DFT results

[r²SCAN] monoclinic SrEuNI [C2/m, monoclinic]: theoretical density = 6.07 g/cm³, E_coh per atom = 3.84 eV per atom, electronic DOS g(EF) = 0.14 per eV per atom